Calculated properties

Formula, Symmetry, Method, Mean distance from the Pt site to its 4 nearest neighbours [Å]
Pt2SiGe2, Cm, PBEsol, 2.470